When a (100) slab of ordered Ga₀.₅Al₀.₅N (space group P4̄m2, tetragonal) (14.1 Å thick film) is calculated with SevenNet-0 (machine-learned potential), the γ_surf is 1.91 J/m^2. We ran PET-OMAD-S (machine-learned potential) on the (001) surface of ZrS (space group P4/nmm) (5.4 Å film) and found that its γ_surf is 0.26 J/m^2. We ran PET-OMat-S (machine-learned potential) on a (112̄0) slab of ordered CdS₀.₆Se₀.₂Te₀.₂ (space group R3m, rhombohedral) (4.2 Å thick film) and found that its γ_surf is 0.20 J/m^2. When a (112̄0) slab of ordered Cd₀.₅Hg₀.₅S₀.₅Se₀.₅ (space group R3m, rhombohedral) (8.6 Å thick film) is calculated with LDA (remark: doubtful: it includes the strain energy of another functional's geometry), the γ_surf is 0.36 J/m^2. We ran LAK on the (11-20) surface of ScGaN2 (space group P3m1) (6.7 Å film) (remark: doubtful: it includes the strain energy of another functional's geometry) and found that its γ_surf is 1.49 J/m^2. We ran revPBE on a (001) slab of Te₁₁Se (space group C2, monoclinic) (17.7 Å thick film) (remark: doubtful: it includes the strain energy of another functional's geometry) and found that its γ_surf is 0.38 J/m^2. When a (001) slab of rock-salt HfC (11.5 Å thick film) is calculated with LDA (remark: doubtful: it includes the strain energy of another functional's geometry), the γ_surf is 2.14 J/m^2. In the lab, HfC (phase not stated) shows a mean surface energy of 1.825 J/m² (1773 K, multiphase equilibrium). We ran PET-OMat-S (machine-learned potential) on a (010) slab of monoclinic HfO₂ (7.7 Å thick film) and found that its γ_surf is 2.45 J/m^2.